Sc4S5Se(010) in C2/m, 7.4 Å thick by N12-SX -> electron affinity 4.12 eV
HfZrCN in P3m1 by DFT-r2SCAN -> energy of formation -1.39 eV/atom